Calculated properties

tetragonal Ag$_3$F$_7$Ni$_2$ (I4/mmm) / HSE06 hybrid DFT / calculated direct band gap: 3.48 eV
monoclinic CsSe$_4$SrV (P2$_1$/m) / HSE06 hybrid DFT / calculated direct band gap: 1.98 eV / calculated energy gap including spin-orbit interaction: 1.85 eV